| Formula | Symmetry | System | lab value | Method | Remark | Result |
|---|---|---|---|---|---|---|
| Heusler MnCo$_{2}$Ge | - | - | ordered moment 3.61 μB (for Mn, spin moment, neutron scattering) | PBEsol | - | electronic DOS in a window of about ±0.4 eV centered on the Fermi energy 0.408 states/eV per atom; spin polarisation near the Fermi level 56.05 %; maximum site-projected spin moment 2.908 Bohr magnetons |
| Fe$_{9}$CoPt$_{2}$ | P2/m, no. 10 | substitutional Mn impurity at the Fe site (site 4 of 6), with 11.1% manganese | - | PBEsol | - | electronic DOS in a window of about ±0.4 eV centered on the Fermi energy 0.838 states/eV per atom; spin polarisation near the Fermi level -22.53 %; total magnetic moment per cell 27.01 Bohr magnetons; maximum site-projected spin moment 2.980 Bohr magnetons |
| Ni3Sn-type ZrNi$_{3}$ | - | neutral Ni vacancy, 24-atom simulation cell | - | r²SCAN | - | electronic DOS in a window of about ±0.4 eV centered on the Fermi energy 0.381 states/eV per atom |
| hexagonal Ag2O | P-3m1 | - | - | LDA | - | electronic DOS in a window of about ±0.4 eV centered on the Fermi energy 0.509 states/eV per atom |
| BaFe$_{2}$Al$_{9}$ | P6/mmm, no. 191 | neutral Fe vacancy, 24-atom simulation cell | - | PBEsol | - | electronic DOS in a window of about ±0.4 eV centered on the Fermi energy 0.416 states/eV per atom |
| Ta$_{3}$NiSi$_{4}$ | Pm, no. 6 | substitutional As impurity at the Si site (next to 2 Ni, 3 Si and 4 Ta), with 25% arsenic | - | AM05 | - | electronic DOS in a window of about ±0.4 eV centered on the Fermi energy 0.470 states/eV per atom |
| ordered Sn$_{0.5}$Ge$_{0.5}$Se$_{2}$ | P2/m, no. 10 | substitutional Sb impurity at the Se site (next to 2 Ge and 1 Sn), 1-in-16 replacement | - | rev-vdW-DF2 | - | electronic DOS in a window of about ±0.4 eV centered on the Fermi energy 0.332 states/eV per atom |
| TiMoS4 | P-6m2 | - | - | PBE+D3(BJ) | - | electronic DOS in a window of about ±0.4 eV centered on the Fermi energy 0.221 states/eV per atom |
| WMoSi4 | C2/m | neutral Mo-on-W antisite, 36-atom cell | - | PBEsol | - | electronic DOS in a window of about ±0.4 eV centered on the Fermi energy 0.122 states/eV per atom |
| CoNi$_{3}$Si$_{8}$ | Pm-3m, no. 221 | neutral Co self-interstitial, 24-atom simulation cell | - | PBEsol | - | electronic DOS in a window of about ±0.4 eV centered on the Fermi energy 0.202 states/eV per atom |
| Hf$_{5}$Co$_{4}$Ni | P4/mmm, no. 123 | - | - | RPBE | - | electronic DOS in a window of about ±0.4 eV centered on the Fermi energy 0.853 states/eV per atom; spin polarisation near the Fermi level 0.11 % |
| NbMoN$_{2}$ | P-6m2, no. 187 | substitutional Mn impurity at the Mo site, 1-in-9 replacement | - | PBEsol | - | electronic DOS in a window of about ±0.4 eV centered on the Fermi energy 0.376 states/eV per atom; spin polarisation near the Fermi level 2.50 %; total magnetic moment per cell 3.623 Bohr magnetons; maximum site-projected spin moment 3.457 Bohr magnetons |
| Li$_{4}$Pt$_{4}$ZnGa$_{7}$ | Fd-3m, no. 227 | dopants far apart | - | PBEsol | doubtful | electronic DOS in a window of about ±0.4 eV centered on the Fermi energy 0.240 states/eV per atom; pair interaction energy E$_{int}$ (negative values indicate attraction) -0.035 eV |
| CoNi3Si4 | Pm | neutral Ni vacancy (site 2 of 3), 32-atom cell | - | r²SCAN | - | electronic DOS in a window of about ±0.4 eV centered on the Fermi energy 0.270 states/eV per atom |
| SrInCdSb$_{2}$ | P3m1, no. 156 | substitutional Sn impurity at the Sb site (next to 1 Cd and 3 In), with 8.33% tin | - | PBEsol | - | electronic DOS in a window of about ±0.4 eV centered on the Fermi energy 0.271 states/eV per atom |
| Y$_{2}$PCl$_{3}$ | P4/mmm, no. 123 | - | - | PBEsol | doubtful | electronic DOS in a window of about ±0.4 eV centered on the Fermi energy 0.222 states/eV per atom |
| HfRh$_{3}$ | Pm-3m, no. 221 | - | - | PBEsol | - | electronic DOS in a window of about ±0.4 eV centered on the Fermi energy 0.886 states/eV per atom |
| molybdenum monophosphide | P-6m2, no. 187 | substitutional Sb impurity at the P site, +2% (0001) epitaxial strain, dopant fraction 1/18 | - | PBE | - | electronic DOS in a window of about ±0.4 eV centered on the Fermi energy 0.447 states/eV per atom |
| SrGaAl | P-6m2 | neutral Al interstitial, 24-atom cell | - | PBEsol | - | electronic DOS in a window of about ±0.4 eV centered on the Fermi energy 0.490 states/eV per atom |
| WC-type vanadium(III) nitride | - | substitutional C impurity at the N site, with 5.56% carbon | - | PW91 | doubtful | electronic DOS in a window of about ±0.4 eV centered on the Fermi energy 0.273 states/eV per atom |
| Li3Ag3Sn2 | Pmm2 | Bi substituting for Sn (site 1 of 2), 1 in 8 | - | PBEsol | - | electronic DOS in a window of about ±0.4 eV centered on the Fermi energy 0.268 states/eV per atom |
| Sn3Ge2Si | P3m1 | Bi substituting for Sn (next to 3 Ge and 1 Sn), 1 in 12 | - | vdW-DF-cx | - | electronic DOS in a window of about ±0.4 eV centered on the Fermi energy 0.149 states/eV per atom |
| SrMg$_{2}$ | P6$_{3}$/mmc, no. 194 | neutral O interstitial, 36-atom simulation cell | - | r²SCAN | - | electronic DOS in a window of about ±0.4 eV centered on the Fermi energy 0.619 states/eV per atom |
| WMoCSi | Pmm2 | N substituting for C, under +0.5% of biaxial strain in the (100) plane (on the ordered crystal's own axes), 25% N | - | WC | - | electronic DOS in a window of about ±0.4 eV centered on the Fermi energy 0.443 states/eV per atom |